First-principles data

[ωB97X-D3(BJ)] gaseous Si2H5(NiPr2)⁻, doublet, anion of: (diisopropylamino)disilane (remark: the ion is at best metastable): lowest Hirshfeld group spin population ρs(CH3) = 0.00, Hirshfeld spin pop. per CH3 group (max) = 0.02, lowest Hirshfeld group spin population ρs(CH) = 0.01, Hirshfeld spin pop. per CH group (max) = 0.02, Hirshfeld spin population on the N atom = 0.09, sum of Hirshfeld atomic spin populations over the SiH2 group = 0.34